Calculated properties

HSEsol predicts that the neutral point defect Se(Te) in ordered MoSe1.5Te0.5 in No. 6 (supercell size: 24 atoms) (remark: doubtful: the average over energy may be far from the value at the Fermi level itself, and can even change the other way) has a density of states within about 0.4 eV of the Fermi level of 0.138 states/eV per atom.
r²SCAN predicts that a neutral Hf-on-Ag antisite in Hf5AgSn3 in P63/mcm (36-atom cell) has a density of states within about 0.4 eV of the Fermi level of 0.659 states/eV per atom.
AM05 gives the neutral point defect V(Zr) (12-fold site) in Zr4N in No. 221 (supercell size: 40 atoms) a density of states within about 0.4 eV of the Fermi level of 0.871 states/eV per atom.
r²SCAN+SOC gives In5GaP2Sb4 in No. 8 a density of states within about 0.4 eV of the Fermi level of 0.037 states/eV per atom.
WC predicts that the point defect Cu(Fe) in Fe2TlSe2 in No. 139 (on 1 of 10 sublattice sites) (remark: doubtful: the cells may differ in a second way, such as a distortion that only some of them made, so their differences needn't come from the stated change) has a density of states within about 0.4 eV of the Fermi level of 0.530 states/eV per atom and a spin polarisation near the Fermi level of -38.40 %.
GGA-PBEsol predicts that a neutral Pd vacancy (site 1 of 5) in CrPd12Bi3 in P4/mmm (32-atom cell) has a density of states within about 0.4 eV of the Fermi level of 0.665 states/eV per atom, a spin polarisation near the Fermi level of 30.17 %, a net spin moment of the cell of 7.399 μB and a largest spin moment on one atom of 3.084 μB.
HSE12s predicts that the neutral point defect V(Pt) (14-fold site) in Ti5Pt3 in No. 115 (supercell size: 32 atoms) has a density of states within about 0.4 eV of the Fermi level of 0.650 states/eV per atom.
HSE gives Zr7TaAu2C4As2 in Cm (far pair) a density of states within about 0.4 eV of the Fermi level of 0.417 states/eV per atom.
GGA-PBEsol predicts that Au3In4Sn2 in No. 156 has a density of states within about 0.4 eV of the Fermi level of 0.344 states/eV per atom.
GGA-PBEsol gives Cu2HgSnSe3Te in Cm a density of states within about 0.4 eV of the Fermi level of 0.160 states/eV per atom.
r²SCAN gives the neutral point defect Sb(Hf) (4-fold site) in Hf5Sb3 in No. 69 (supercell size: 32 atoms) a density of states within about 0.4 eV of the Fermi level of 0.425 states/eV per atom.
vdW-DF-cx gives C15 LaIr2 a density of states within about 0.4 eV of the Fermi level of 0.706 states/eV per atom.
GGA-PBEsol predicts that the point defect Ag(Au) (site 2 of 5) in Au14ZnIn in No. 123 (on 1 of 28 sublattice sites) has a density of states within about 0.4 eV of the Fermi level of 0.318 states/eV per atom.
r²SCAN+SOC predicts that YPtSi in No. 62 has a density of states within about 0.4 eV of the Fermi level of 0.372 states/eV per atom.
GGA-PBEsol gives the point defect Ta(W) in Ti3W3Al2 in No. 155 (on 1 of 12 sublattice sites) a density of states within about 0.4 eV of the Fermi level of 1.075 states/eV per atom.
HSE predicts that Sc substituting for Cr in rock-salt CrN in Fm-3m (1 in 16) (remark: not the ground state) has a density of states within about 0.4 eV of the Fermi level of 0.041 states/eV per atom, a spin polarisation near the Fermi level of 84.33 %, a net spin moment of the cell of 45 μB and a largest spin moment on one atom of 2.676 μB.